DFT results

## rhombohedral CsRhSe2 [R3m], (11-20)-oriented surface, 7.8 Å thick film
HSE06 results
calculated direct band gap: 1.338 eV

## hexagonal ordered Rb0.5K0.5ScS2 [P-6m2], neutral Va_{S} defect (site 2 of 2), 32-atom supercell
PBE0 results
remark: doubtful: the moment doesn't fit the electron count, so bands are partly filled on this k-mesh
calculated max. energy gap near EF: 1.368 eV
calculated E_LUMO − E_HOMO: 0.000 eV
net spin magnetization integrated over the cell: 1.5 μB
largest local spin magnetic moment μ_spin: 0.123 μB

## tetragonal La2IrNi4Sb3 [P-4m2], neutral Va_{Ni} defect (site 1 of 3), 30-atom supercell
r2SCAN+rVV10 results
density of states within about 0.4 eV of the Fermi energy: 0.872 states/eV per atom

## orthorhombic NbReS2Te2 [Imm2], neutral Va_{S} defect (next to 2 Nb and 1 Re), 36-atom supercell
GGA-PBEsol results
density of states within about 0.4 eV of the Fermi energy: 0.537 states/eV per atom

## hexagonal Nb2IrAl3 [P6_3/mmc]
CHGNet 0.3.0 (machine-learned potential) results
atomic volume: 16 Å³ per atom

## tetragonal SrTiPt2Al [I-4m2], neutral Va_{Al} defect, 25-site supercell, all Δμ = 0 relative to the elemental phases
r2SCAN+D3(BJ) results
E_f: 2.5 eV

## monoclinic Hg4Zn3Te7 [Cm], In_{Hg} defect (site 4 of 4), substitution level 1/12
r²SCAN results
remark: doubtful
substitution energy: 0.0 eV

## orthorhombic CuAgSn8 [C222]
MACE-MPA-0 (machine-learned potential) results
atomic volume: 26 Å³ per atom

## monoclinic BiIn3Se6 [P2_1/m], (0 1 0)-oriented surface, 8.3 Å thick film
HSE06 results
calculated energy gap: 2.4 eV

## tetragonal Rh4Pt [I4/m], (1 0 0)-oriented surface, 9.0 Å thick film
HSE06 results
density of states within about 0.2 eV of the Fermi energy: 0.964 states/eV per atom

## monoclinic BiSb3SeTe5 [Cm], atomically thin sheet, 2 layers thick
rev-vdW-DF2 results
remark: doubtful
electron affinity (EA): 4.5 eV

## tetragonal In5NP4 [I-4], neutral Va_{In} defect (next to 1 N), 30-atom supercell
HSE06 results
calculated max. energy gap near EF: 0.438 eV
calculated E_LUMO − E_HOMO: 0.102 eV
net spin magnetization integrated over the cell: 1 μB
largest local spin magnetic moment μ_spin: 0.104 μB

## trigonal NiAuSnBi [P3m1], (11-20)-oriented surface, 6.3 Å thick film
r²SCAN results
average nearest-neighbor distance ⟨dNN⟩: 2.595 Å
geometric slab thickness excluding atomic radii: 4.622 Å
shortest nearest-neighbor distance: 2.506 Å

## monoclinic WO2Cl2 [Cc], atomically thin sheet, 2 layers thick
HSE12s results
remark: doubtful
mh* (harmonic average over directions): 1.862 m₀

## monoclinic Ga2AlP3 [Cc], (0 1 0)-oriented surface, 17.3 Å thick film
LDA results
remark: doubtful: it includes the strain energy of another functional's geometry
γ_surf: 1.1 J/m^2

## tetragonal Hf5Fe4Ga [P4/mmm]
HSE06 results
magnetic moment per atom: 0.1 Bohr magnetons per atom